Computed values

La2NiN [Cmcm] / r²SCAN / root-mean-square Fermi speed ⟨v_F²⟩^(1/2) 4.17 10⁵ m/s / ωp,a 3.52 eV / unscreened plasma frequency along b 1.63 eV / c-axis plasma energy ħω_p 4.35 eV